Q: What does HSE06@PBE give for an atomically thin sheet of Ga1 Se1?
A: The ionization energy is 6.3 eV.

Q: What does DFT-PBEsol give for an atomically thin sheet of ordered W₀.₅Mo₀.₅O₃ (+1.6% biaxial strain in its plane) (remark: doubtful)?
A: The ionization energy is 8.3 eV.

Task: estimate the PBE+U result for a sheet of CrOBr (-3% biaxial strain in its plane).
Answer: ionization energy 5.9 eV

Q: What does DFT (LDA) give for an atomically thin sheet of Ge1 Sb2 Se4 (-2% biaxial strain in its plane) (remark: doubtful)?
A: The ionization energy is 5.7 eV.

Q: What does DFT-PBE give for an atomically thin sheet of Cd1 F2?
A: The ionization energy is 8.8 eV.

Task: estimate the DFT-PBEsol result for an atomically thin sheet of ordered Hf₀.₇₅Ti₀.₂₅Se₂ (+1% uniaxial strain in its plane, at right angles to a shortest lattice vector).
Answer: ionization energy 5.5 eV

Q: What does DFT-PBEsol give for an atomically thin sheet of Pb1 Se1 Sn1 Te1 (remark: doubtful)?
A: The ionization energy is 4.4 eV.

Task: estimate the WC result for an atomically thin sheet of ordered AlSe₀.₅S₀.₅ (on the lattice of Ga2SeS).
Answer: ionization energy 6.0 eV